DFT results

gaseous SiF⁻ (triplet, anion of: fluorosilylidyne radical) was studied in PBE0-D3(BJ)//ωB97X-D3(BJ) (remark: the singlet is spin-contaminated, so the true gap is probably about twice this), where its electronic energy of the singlet relative to the triplet equals 0.20 eV. Within PBEsol on r2SCAN geometries, zirconium interstitial in amorphous W2N (initially placed in the largest voids and relaxed, averaged over sites) (remark: the same calculation in r2SCAN missed its lab check; a learned potential made the glass; single hops understate the barrier to diffusion) is found to have a barrier of the easiest single hop of 2.34 eV and a solution energy at the easiest hop's saddle (against bulk Zr) of 0.63 eV. a threefold-coordinated Si defect (bonded to three Si) to which H is added, near the interface of HfO2 on (001)-oriented Si (bottom interface Si(001)/HfO2, no. 2, 0.7 Å on the Si side) was studied in HSE (remark: one site in one model; shallow levels aren't counted; a lower structure may be missing), where its stable charge across the gap of Si equals 0.00 e. Within r2SCAN+rVV10, the reaction O-H* + Hf(MeCp)2Me(OMe) → O-Hf(MeCp)2(OMe)* + CH4 (Hf(MeCp)2Me(OMe) = methoxo(methyl)bis(methylcyclopentadienyl)hafnium) at a full inhibitor layer of acetic acid (bound by AcOH + OH* → C2H3O2* + H2O; 3.4 per nm²), less one molecule per cell, on amorphous SiO2 with 4.1 OH per nm² (1.45 nm² cell) (remark: one patch of a glass that a learned potential made; the slab has a lower form) is found to have a Bader charge of the reacting O atom at the transition state of -1.55 e, a Bader charge of the reacting H atom at the transition state of 0.45 e, a Bader charge of the reacting Hf atom at the transition state of 2.31 e and a Bader charge of the reacting C atom at the transition state of -0.52 e.